Within rev-vdW-DF2, Cl adsorbed on the Al/Co-terminated (110) surface of CoAl with 6.6 preadsorbed H atoms per nm² (0.91 nm² surface supercell) is found to have a shortest Cl–Co bond length between adsorbate and surface of 2.35 Å and a shortest Cl–Al bond length between adsorbate and surface of 2.38 Å.